Calculated properties

amorphous form of InGaZnO4, In atom (neighbours O at 2.05, 2.09, 2.19 and 2.20 Å; nearest metal Zn at 3.05 Å; 4.39 Å from the defect) at an O vacancy (charge +1; the missing O was bonded to 2 In, 1 Ga and 1 Zn; nearest metals Zn at 2.2 Å, In at 2.2 Å, In at 2.4 Å, Ga at 2.8 Å and Zn at 3.2 Å) by r²SCAN (remark: not checked against measurements; a learned potential made the glass; it may ionize in a larger cell; this method's Ga and In couplings were 30 to 70% too small in two measured radicals; the isotropic part lacks core polarization; this form is never the stable one in HSE06) → isotropic hyperfine interaction with the indium-115 nucleus 153 MHz, principal value of A(¹¹⁵In) with the smallest magnitude 150 MHz, ¹¹⁵In hyperfine interaction along the principal axis of second-strongest coupling 151 MHz, ¹¹⁵In HFCC (largest-magnitude principal component) 159 MHz